First-principles data

* Rb4HCl2Br (P2/m), +0.5% uniaxial strain along [100]: B1WC V/N 35.2 Å3/atom
* α-Sn, uniaxial strain ε = -0.8% along [001]: PBEsol mean density of states in a window of roughly ±0.2 eV centred on E_F 0.069 states/eV per atom, strain energy per atom 0.334 meV per atom, uniaxial stress σ (positive in tension) -0.307 GPa
* BaSrO4 (Cmmm): PBEsol+D3 (remark: without LO-TO splitting) highest Γ-point phonon frequency 924 cm^-1
* Rh4PtAl5 (P4/mmm): PET-MAD-S 1.6 (machine-learned potential) heat of formation -1.13 eV per atom
* Mg5Pd (P-62m): HSE03 lowest q = 0 optical phonon frequency ν_opt (minus sign if imaginary) 79.33 cm^-1
* MgZnSSe (R3m), at a pressure of 1.5 GPa: r2SCAN lowest q = 0 optical phonon frequency ν_opt (minus sign if imaginary) 40.50 cm^-1, one-third of the trace of the high-frequency dielectric tensor 4.919, n_avg (long-wavelength limit, mean over directions) 2.218, optical anisotropy Δn (n_e − n_o) -0.041
* PdNi2InSb (P3m1): HSE12 mean density of states in a window of roughly ±0.2 eV centred on E_F 0.342 states/eV per atom
* MgCoO2 (P4/mmm): rigid-ion Morse (force field) (remark: not the ground state) elastic stiffness constant C44 106.0 GPa, ν_H 0.251, v_L (polycrystal) 7.663 km/s, v_t (polycrystal) 4.417 km/s, Debye characteristic temperature from elastic data 688.6 K
* Ta9Sn2Pb (C2/m), under biaxial strain of -2.4% in the (100) plane: vdW-DF-cx mean density of states in a window of roughly ±0.4 eV centred on E_F 0.743 states/eV per atom
* 1T-TiTe2 (P-3m1), +3% shear strain between [1-100] and [0001]: HSE06+D3(BJ) mean density of states in a window of roughly ±0.2 eV centred on E_F 0.319 states/eV per atom, average v_F 5.434 10⁵ m/s, strain energy per atom 2.349 meV per atom, shear stress 0.979 GPa
* FeNi3Al4 (P4/mmm): rev-vdW-DF2 V/N 11.8 Å3/atom
* YZn2GaAl (Imm2): rMS-RPBEl (remark: doubtful: it includes the strain energy of another functional's geometry) heat of formation -0.47 eV per atom
* BaAs2 (C2/c): OFR2 heat of formation -0.86 eV per atom
* ScIr2In (Fm-3m): PET-OMAD-S (machine-learned potential) v_L (polycrystal) 4.632 km/s, v_t (polycrystal) 2.458 km/s, Debye characteristic temperature from elastic data 322.9 K
* spinel CdIn2O4 (Fd-3m), -0.5% uniaxial strain along [001]: PBE0 theoretical band gap 3.25 eV
* TiNb2Mn3 (P4/mmm), uniaxial strain ε = -0.5% along [100]: r2SCAN V/N 13.8 Å3/atom
* Y2O2BrI (P4mm), applied [110]–[001] shear of +2.25%: r²SCAN+D3(BJ) theoretical smallest valence-to-conduction band gap at the same k-point 4.261 eV
* Cs2ZnF5 (P4/mmm), under biaxial strain of -2% in the (001) plane: HSE06 lowest q = 0 optical phonon frequency ν_opt (minus sign if imaginary) 54.38 cm^-1
* Ca2SnTe3 (Immm), uniaxial strain ε = -2% along [010]: PBEsol (remark: doubtful) one-third of the trace of the high-frequency dielectric tensor 12.98, n_avg (long-wavelength limit, mean over directions) 3.603
* InB3AsBi3 (Amm2): HISS theoretical smallest valence-to-conduction band gap at the same k-point 0.228 eV
* Li4Ba2Ca2SbAs3 (Cm): PBEsol (remark: doubtful: it relaxed to a cell whose proportions differ from the given one's by over 8%) v_L (polycrystal) 4.435 km/s, v_t (polycrystal) 2.729 km/s, Debye characteristic temperature from elastic data 311.3 K
* KHClI (Pm): HSE06 CBM effective mass 0.43 m_0
* CaMgHgF6 (Imm2): HSE06 theoretical band gap 4.95 eV
* Zr3Rh2In3 (P-62m): rVV10 (remark: doubtful: it includes the strain energy of another functional's geometry) heat of formation -0.54 eV per atom